Simulation summary

[r2SCAN+rVV10] a free-standing (110) film of 2 cation layers cut from tetragonal (P42/nmc) ZrO2, indexed on a 3.6 × 3.6 × 5.2 Å cell, in-plane lattice relaxed, with areas as cut, bare (remark: not checked against measurements; the film left that phase as it relaxed, and what it became depends on the search): surface excess energy per unit area relative to the parent crystal, averaged over both sides = 0.954 J/m², total energy relative to the bulk m-phase (P21/c) = 848.5 meV per cation, abs. face-to-face vacuum-level offset = 0.00 eV
[LDA on r2SCAN+rVV10 geometries] free-standing (011) slab of polar orthorhombic (Pca21) Hf0.5Zr0.5O2 with 8 cation layers, P along c, Hf and Zr ordered on alternate planes, F⁻ adsorption on the positive side and F-for-O substitution on the negative side, 2 of each per 37 Å² (remark: not checked against measurements; includes the effect of the field from its faces' net charge; it may have no barrier to the lower form; only metastable): area-normalized excess energy ΔE/2A (average of both faces, relative to the crystal and free HF and H2O at 0 K) = 0.737 J/m², formation energy relative to bulk monoclinic P21/c and gas-phase HF and H2O at 0 K = 258.8 meV per cation